Simulation summary

[r2SCAN+rVV10] GaN(0001), with OH on three in four of the top Ga atoms and H2O on the rest, after adsorbing 1.0 HF per nm², 1.05 nm² cell (remark: a rebuilt layer, which a real surface needn't reach; the polar slab has an unscreened field; the starting surface has a lower form): N_broken (back bonds, per cell) = 8
[DLPNO-CCSD(T)/CBS//B3LYP-D4 plus ωB97M-V/SMD solvation] solution-phase oxidation by HO2⁻ of the Si–Si linkage in SiHF2–SiH3 (a cluster mimicking silicon, with water as solvent), 3 further explicit waters, etchant at 1 mol/L, a second alternative to the lowest path found, multistep oxidation (remark: this method missed its lab check; rough, as a constrained structure stands in for a saddle): Δ‡G at 25 °C (greatest increase from the reactants or any preceding local minimum) = 39.3 kJ/mol
[r2SCAN+rVV10] hexagonal La2O3(0001), originally bare, with an adsorbed HF density of 5.8 nm⁻², lateral cell area of 1.20 nm² (remark: a rebuilt layer, which a real surface needn't reach; from a provisional projection): mean ICOHP for H-O pairs where the added H binds to 1 O = -9.40 eV, ICOBI_avg (H–O) for added H with 1 H–O bonds = 0.84
[r2SCAN+rVV10] freestanding (100)-oriented HfO2 thin film 6 cation layers thick, cut from the ferroelectric orthorhombic Pca2_1 phase, polar c axis, 1 O replaced with F (2 F per O) on each face of a 25 Å² surface cell (remark: not checked against measurements; the bare film is only metastable): ΔE_rxn per O exchanged for 2 F (clean-slab reference, HF consumed, H2O formed, negative if favored) = -2.808 eV, change in ionization potential relative to the bare film (from the bulk VBM, averaged over both surfaces) = 0.26 eV
[LAK ΔSCF on r2SCAN geometries] TiN(001)/m-HfO2(010)/TiN(001) stack, N atom (bonded to 5 Ti at 2.04 to 2.08 Å; 2.2 Å from the defect's centre; 4.2 Å into the electrode from the electrode's other outer plane) at a Ti vacancy (4.2 Å into the electrode from the electrode's outer plane) in a stack (remark: atoms' shifts narrowly missed their lab check; one small model of the interface; the stack has a lower, rebuilt form): N 1s core-level shift relative to the same atom in the defect-free structure = -0.59 eV
[r2SCAN+rVV10//rev-vdW-DF2] HCOO adsorbed on Ir(111) precovered with 1.9 (Cp) per nm², 1.61 nm² cell (remark: the same calculation in rev-vdW-DF2 missed its lab check on clean surfaces; the layer has a lower arrangement that the search missed; the clean surface's cell may differ in width): change in adsorption energy relative to the clean surface (positive = weaker binding) = 0.02 eV
[RPBE] a single Bi adatom at an A step (with a square microfacet) of Pt(111): relative energy of the lower-edge step site (terrace = 0) = -0.606 eV
[DD-r2SCAN + one-dimensional multiphonon theory with HSE06 coupling] 4H-carborundum, (Mg_Si–Si_C) defect complex, on the quasi-cubic site of C and the quasi-cubic site of Si, net spin 1 μB at charge -1 and 0 μB at charge -2 (remark: the pair isn't bound at some charges; depends on where the coupling is taken; such values missed their lab check badly, and real capture can be far faster): σn (direct multiphonon, 300 K, q = -1) = 1.8e-20 cm²
[HSE06 hybrid DFT] rutile germanium(IV) oxide in P42/mnm, Va_Ge defect, spin magnetic moments of 2 and 1 μB in charge states -2 and -3, respectively (remark: such values missed their lab check): emission linewidth at 0 K for hole capture by the -3 charge state = 0.44 eV
[rev-vdW-DF2//r2SCAN+rVV10] SiO2(101) surface (α-cristobalite) bearing 4.9 OH/nm² as single silanols, reaction O-Ru(C5H5)* + O3 → O-Ru(C5H5O3)* (oxidant's insertion; following O-H* + RuCp2 → O-Ru(C5H5)* + CpH; the grafted Ru is bonded to one O and one OH of the surface), 1.63 nm² slab cell (remark: not checked against measurements; a barrierless path may exist; a spin crossing wasn't calculated; its electronic state is in doubt; one determinant describes ozone poorly; the surface has already gained unpaired spins): ΔE‡ (from the adsorbed state) = 0.84 eV
[r2SCAN meta-GGA] H_O (one H on an O site) in amorphous In-Si-Zn oxide with In:Si:Zn = 3:1:2, 12 electron-trapping sites sampled, Fermi level at the CBM (remark: a learned potential made the glass; not checked against measurements): site fraction with stable q = +1 = 100 %
[binary-encounter-Bethe (BEB) theory on Hartree-Fock orbitals with an ωB97M-V threshold] gaseous Zr(OMe)4(OH2), name: aquatetramethoxozirconium (remark: not checked against measurements): 10 eV total electron ionisation (EI) cross-section = 0.124 Å², 12 eV total electron ionisation (EI) cross-section = 0.802 Å², 15 eV total electron ionisation (EI) cross-section = 2.66 Å²
[r2SCAN with half a core hole] amorphous InZnO_x (In/Zn = 1/3), O atom (of a hydroxyl; neighbours Zn at 1.99 Å (which has 4 O), Zn at 1.99 Å (4 O), Zn at 1.99 Å (4 O); H at 1.033 Å; 1.03 Å from the defect) at interstitial H (charge +1; as a hydroxyl; nearest metals Zn at 2.4 Å, Zn at 2.4 Å, Zn at 2.5 Å, Zn at 2.5 Å and In at 3.0 Å), broadened by 1 eV, energy scale aligned to the experimental peak of ZnO (remark: not checked against measurements; a learned potential made the glass; includes a lasting rearrangement of the glass): O K-edge absorption cross section at the 1st of 2 peaks = 0.78 Mb, σ_peak (O K-edge, 2nd of 2 peaks) = 1.61 Mb
[r2SCAN+rVV10] cluster of 4 Mn atoms on the clean β-Si3N4(0001) surface, energetically best mounded or standing shape (remark: an atom lies within the surface; the surface is metastable, as it has a lower form): shortest Mn-Mn distance in the cluster = 2.66 Å, nearest-neighbor distance to a surface N atom = 2.00 Å, total Bader charge of the cluster = 2.96 e, sum of the Hirshfeld spin moments of the cluster atoms = 17.2 Bohr magnetons, cluster–support adhesion energy, E_adh (gas-phase cluster fixed in the adsorbed geometry as reference, positive for binding) = 11.17 eV
[harmonic transition-state theory on rev-vdW-DF2] Si3H8* → SiH3SiHSiH3* + H* on Cl-precovered, Si-terminated NbSi2(10-12) (9.1 Cl/nm²), simulation cell of 1.53 nm² in the surface plane (remark: this method missed its lab check on clean surfaces' barriers; the surface itself rearranges; an adsorbed state may be short-lived; it may split as it lands; the layer has a lower arrangement that the search missed; the barrier may be too high, as the path starts above the reactants' lowest state; the layer rearranges into a higher form than its reference, and a lower one may exist; the search may have missed a lower arrangement of the layer; may include a further rebuilding of the surface): log10(k1/s⁻¹), forward step, T = 200 °C = -10.6, log10(k1/s⁻¹), forward step, T = 300 °C = -6.8, log10(k1/s⁻¹), forward step, T = 400 °C = -4.0
[r2SCAN meta-GGA] cubic perovskite strontium titanium trioxide, Gd_Sr defect: QTAIM charge of the Gd atom with the defect in the +1 charge state = 2.24 e
[HSE06 on r2SCAN geometries] amorphous Ga-Zn oxide (Ga:Zn = 1:1), Zn atom (bonded to 5 O at 1.90 to 2.40 Å), defect-free, quenched sample 5 (remark: such values missed their lab check; a learned potential made the glass): zinc-67 quadrupolar coupling C_Q = 28.2 MHz
[r2SCAN+rVV10] Zn0.67Mg0.33O with 4.17% cation-site La doping compensated by 2.08% cation-site vacancies in the layered-hexagonal (h-BN-type) phase, layers held planar, zero stress, one Zn29Mg16La2O48 special quasirandom structure (SQS) (remark: not checked against measurements): energy above the wurtzite phase = 36.7 meV per formula unit
[RPBE on rescaled r2SCAN geometries] hexagonal titanium in P63/mmc, freestanding 0.42-nm-diameter nanowire oriented along the [10-10] direction, 4 atoms per unit cell, T = 300 K, transport along the wire axis (remark: not checked against measurements): Sharvin conductance = 3.99 G₀, area-normalized ballistic conductance = 2.22 ×10¹⁵ S/m², ballistic conductance per unit area relative to bulk = 3.70, σ/σ_bulk (same constant τ) = 4.29, majority-spin fraction of the ballistic conductance = 50 %
[r2SCAN+rVV10//rev-vdW-DF2] reaction Al(CH3CH(CH2)CH3)2(hfac)* → Al(CH3CH(CH2)CH3)2* + hfac* on Al/Cu-terminated θ-CuAl2(101), hfac: hexafluoroacetylacetonate (remark: the same calculation in rev-vdW-DF2 missed its lab check; the surface itself rearranges; DFT didn't follow the whole path): reaction barrier measured from the adsorbed reactant = 1.17 eV, transition-state level on the energy profile, with the gas-phase reactant as zero = -0.95 eV
[HSE06 on r2SCAN+rVV10 geometries] antipolar orthorhombic (Pbca) HfO2 with Nd on 6.25% of the cation sites and compensating vacancies on 1.56% of the O sites, clamped to the polar phase's (111) plane at -2% biaxial strain, in its own lowest orientation, one quasi-random Hf30Nd2O63 cell (remark: not checked against measurements; 4f levels left out): ΔE_HOMO relative to the polar Pca2_1 film, aligned at the anions = -0.06 eV, CBO with respect to the polar Pca21 film, aligned at the anions = -0.41 eV
[HSE06 hybrid DFT] HfO2 (tetragonal, P42/nmc) with [Y] = 6.25% of cation sites, compensating [V_O] = 1.56% of O sites and the dopants filling consecutive cation planes normal to the FE-phase b axis one by one, Hf30Y2O63 supercell, zero stress (remark: not checked against measurements; the tetragonal cell is distorted, and is tetragonal only on average): theoretical energy band gap (counting any defect levels) = 5.94 eV
[r2SCAN meta-GGA] hexagonal aluminium nitride in P63mc, Se replacing N at an edge-type threading dislocation with an a-type Burgers vector, Burgers vector 1/3⟨11-20⟩, line along [0001], glide plane (1-100), core structure: 4 ring, one defect per 10.0 Å of line: nearest-neighbor distance of Se at the dislocation core, charge state +1 = 2.50 Å, Löwdin charge on Se at the dislocation core in charge state +1 = -0.16 e, distance of the lowest-energy site from the dislocation core centre, charge state +1 = 0.5 Å, percentage excess in Voronoi volume, in the pristine core, at its preferred site in charge state +1 = 16.3 %
[DFT (PBEsol)] Si2N2O in Cmc21, Cr migration by the interstitial mechanism, path: the lowest for long-range travel along one line, charge +2 (remark: a rival form or path lies close; the supercell may bias an open shell's anisotropy; not checked against measurements): ∂Em/∂ε_biax in the (001) plane, tensile strain positive = -28 meV/%, strain coefficient of the migration energy under uniaxial tension along [100] = -8 meV/%
[G0W0@ωB97X-D3(BJ)//ωB97X-D3(BJ)] gaseous Rh(C5Me5), name: (pentamethylcyclopentadienyl)rhodium (remark: not checked against measurements): BE of occupied level 19 (levels counted from the highest, degeneracies grouped) = 19.7 eV, BE of occupied level 20 (levels counted from the highest, degeneracies grouped) = 22.6 eV, BE of occupied level 21 (levels counted from the highest, degeneracies grouped) = 24.0 eV, BE of occupied level 22 (levels counted from the highest, degeneracies grouped) = 26.4 eV
[ωB97X-D3(BJ)] gas-phase Rh(C2H4)2(acac) + HBr oxidative addition yielding RhH(C2H4)2(acac)Br, acac: acetylacetonate: entropy of reaction at 298 K and 1 bar = -130.3 J/(mol K), reaction zero-point energy change ΔE_ZPE = 9.7 kJ/mol
[harmonic transition-state theory on r2SCAN+rVV10//rev-vdW-DF2] surface reaction SiClI3(ads) → SiI3(ads) + Cl(ads) on C49-TiSi2(021) with Si termination (lattice parameters a < c < b) (remark: the same calculation in rev-vdW-DF2 missed its lab check on barriers; the surface itself rearranges; an adsorbate has partly split; the path may rise further; only an estimate, as no saddle converged; further bonds break past the saddle): log10(k_rev/s⁻¹) at 300 °C, per site at unit coverages = -4.5
[r2SCAN meta-GGA] amorphous multicomponent oxide with In, Ga and Zn cations in a mole ratio of 2:1:2, Zn atom (bonded to 4 O at 1.87 to 2.23 Å), no defects, quench #5 (remark: such values missed their lab check; a learned potential made the glass): zinc-67 quadrupolar coupling C_Q = 31.2 MHz, EFG asymmetry parameter η = 0.69
[RPBE on rescaled rev-vdW-DF2 geometries] subsurface O_i below the stepped Ru(10-15) surface, adsorbate density 4.9 O nm⁻² (5/cell), lowest-energy position of the weakest-bound atom for depths from 2.15 to 4.3 Å, remaining adsorbates on the surface (remark: the same calculation in rev-vdW-DF2 missed its lab check on pure metals): E_rel with respect to O_ads = 3.79 eV
[r2SCAN+rVV10 on rescaled rev-vdW-DF2 geometries] inward diffusion of O at the Ni-terminated δ-Ni2Si(100) surface, with b < a < c, O loading of 1.9 atoms/nm², from the most stable site in the first 2.15 Å beneath the surface to the most stable site 2.15–4.3 Å beneath it (remark: not checked against measurements; a whole plane shifted sideways, so it may depend on the slab's size; a lower route may have been missed; not the effective barrier, as the route passes a lower minimum that would trap the atom): ETS − EIS without zero-point energy = 1.62 eV
[PBEsol at r2SCAN's lattice] wurtzite zinc monoxide, (Al_Zn–Na_Zn) defect complex, C1-symmetric defect with net charge 0: interatomic distance d_Al–O from the defect Al, averaged over 4 adjacent O atoms = 1.794 Å
[rev-vdW-DF2] reaction 3 Cu(P(CH3)3)Cp(g) + 4 Al(CH3)3(g) → Cu3Al(s) + 3 AlCp(g) + 3 P(CH3)3(g) + 12 CH3(g) (remark: this method missed its lab check, putting depositions too far uphill): electronic energy change of the reaction, ΔE = 21.83 eV, reaction free energy at 200 °C with each gas at 1 bar = 13.79 eV, reaction free energy at 300 °C with each gas at 1 bar = 12.38 eV, reaction free energy at 400 °C with each gas at 1 bar = 10.99 eV